Calculations on Cd$_2$SeTe (P$\bar{4}$m2, no. 115) with PBE+SOC (remark: without LO-TO splitting) yield an ω$_{max}$(Γ) of 167 1/cm.
With MACE-MPA-0 (machine-learned potential), we obtain for thallium indium disulfide-II (+2.25% shear strain between [0001] and [11-20]) (remark: without LO-TO splitting) an ω$_{max}$(Γ) of 253 1/cm.
Calculations on RuCo (Pm$\bar{3}$m, no. 221) (on the lattice of CoFe) with PET-OMat-S (machine-learned potential) (remark: without LO-TO splitting) yield an ω$_{max}$(Γ) of 247 1/cm.
Calculations on NbW2MoS8 (P-6m2) with GFN1-xTB (tight binding) (remark: without LO-TO splitting) yield an ω$_{max}$(Γ) of 441 1/cm.
Calculations on GaBN$_2$ (R3m, no. 160) (at 5 GPa) with PET-OMat-S (machine-learned potential) (remark: without LO-TO splitting) yield an ω$_{max}$(Γ) of 1070 1/cm.
With DFT (PBEsol), we obtain for Cu$_2$CsBr$_3$ (Cmcm, no. 63) (at 1 GPa) (remark: without LO-TO splitting) an ω$_{max}$(Γ) of 201 1/cm.
Calculations on clausthalite (lead selenide) (-1% biaxial strain in the (001) plane) with revTPSS (remark: without LO-TO splitting) yield an ω$_{max}$(Γ) of 71 1/cm. When unstrained PbSe (NaCl type, Fm-3m) is measured, the zone-centre TO phonon is 44 cm⁻¹ (77 K).
With DFT (PBE), we obtain for AlGaMgSe4 (R3m) (remark: without LO-TO splitting) an ω$_{max}$(Γ) of 328 1/cm.